{"formula": "NiMo4S8", "sg": "P63mc, #186", "xc": "r²SCAN", "average volume per atom [A^3/atom]": 17.4}
{"formula": "Mg3Te4", "sg": "R-3m", "xc": "r2SCAN+rVV10", "average volume per atom [A^3/atom]": 27.1}
{"formula": "NaMg3Pt2Ga2", "sg": "P3m1, #156", "xc": "r²SCAN", "average volume per atom [A^3/atom]": 18.4}
{"formula": "MgTiTa2N4", "sg": "P-3m1, #164", "xc": "r²SCAN", "average volume per atom [A^3/atom]": 10.1}